First-principles data

[HSE12s] W3In (space group Pm-3n): ν_VRH = 0.300, isotropic aggregate VP = 5.052 km s⁻¹, transverse acoustic velocity vT in polycrystalline form = 2.699 km s⁻¹, θD^el = 352.8 K